At the PBEsol level, Hg$_2$Zn$_3$S$_2$Te$_3$ (space group R3m) (uniaxially strained by +3% along [1$\bar{1}$00], zero transverse strain) shows an energy relative to the unstrained cell of 5.117 meV/atom and a uniaxial stress, positive in tension of 2.149 GPa.
According to r²SCAN, chi-WCo$_3$ ((10$\bar{1}$0) in-plane biaxial strain of +0.8%) (remark: doubtful) has an energy relative to the unstrained cell of 1.971 meV/atom and a mean in-plane stress, positive in tension of 3.922 GPa.
According to LDA, BC8 elemental silicon (+1.2% uniaxial strain parallel to [001]) has an energy relative to the unstrained cell of 1.390 meV/atom and a uniaxial stress, positive in tension of 2.063 GPa.
At the LDA level, PtLi7 (space group Fm-3m) (+2% biaxial strain in the (001) plane) shows an energy relative to the unstrained cell of 0.560 meV/atom and a mean in-plane stress, positive in tension of 0.310 GPa.
According to r²SCAN, Ba$_3$Mg$_2$Cu$_2$Bi$_4$ (space group P$\bar{3}$m1) ((0001) in-plane biaxial strain of -1%) has an energy relative to the unstrained cell of 2.119 meV/atom and a mean in-plane stress, positive in tension of -0.966 GPa.
At the MACE-MPA-0+D3(BJ) (machine-learned potential) level, BaLuAgS$_3$ (space group Cmcm) ((001) in-plane biaxial strain of -1%) shows an energy relative to the unstrained cell of 1.890 meV/atom and a mean in-plane stress, positive in tension of -1.364 GPa.
At the SG4 level, Cd$_2$Sn$_2$AsSb$_3$ (space group C2) ((100) plane strained biaxially by -2.25%, remaining dimensions unchanged) shows an energy relative to the unstrained cell of 11.34 meV/atom and a mean in-plane stress, positive in tension of -2.492 GPa.
At the PBEsol level, MnPt$_3$Ni$_4$ (space group P4/mmm) ((001) plane strained biaxially by +1%, remaining dimensions unchanged) (remark: not the ground state) shows an energy relative to the unstrained cell of 3.556 meV/atom and a mean in-plane stress, positive in tension of 4.769 GPa.